First-principles data

PBEsol on HSE06 geometries gives the hydrogen interstitial complexed with iron incorporated on the gallium sublattice in hexagonal GaN (charge +1, spin 5/2, about C3v symmetry, nucleus: Ga with 4 N at 1.94 to 1.95 Å, 3.32 Å from the atom with the most spin, mean of 6 alike) an e²qQ/h for ⁶⁹Ga of 4.41 MHz and a spin density integrated over the atom's Voronoi cell of 0.016 electrons.